Compound; System; Functional; Remark; ⁷¹Ga NMR quadrupolar coupling parameter C_Q [MHz]
amorphous In-Ga-O with In:Ga = 1:2; "Ga atom (bonded to 4 O; 3.48 Å from the defect) at an O vacancy (charge +2; the missing O was bonded to 3 Ga; nearest metals Ga at 1.8 Å, Ga at 2.1 Å, Ga at 2.8 Å, In at 3.1 Å and Ga at 3.5 Å)"; LAK on r²SCAN geometries; "such values missed their lab check; a learned potential made the glass"; 19.9
amorphous Ga-Zn-O with Ga:Zn = 2:1; "Ga atom (bonded to 4 O; 3.80 Å from the defect) at an O vacancy (charge 0; the missing O was bonded to 2 Ga and 1 Zn; nearest metals Zn at 1.6 Å, Ga at 1.7 Å, Ga at 2.4 Å, Ga at 3.1 Å and Ga at 3.2 Å)"; HSE06 on r²SCAN geometries; "such values missed their lab check; a learned potential made the glass"; -7.7
amorphous Ga-Zn-O with Ga:Zn = 5:1; "Ga atom (bonded to 4 O; 3.82 Å from the defect) at an O vacancy (charge 0; the missing O was bonded to 2 Ga and 1 Zn; nearest metals Ga at 1.6 Å, Ga at 1.7 Å, Zn at 2.6 Å, Ga at 3.0 Å and Ga at 3.3 Å)"; HSE06 on r²SCAN geometries; "such values missed their lab check; a learned potential made the glass"; 19.1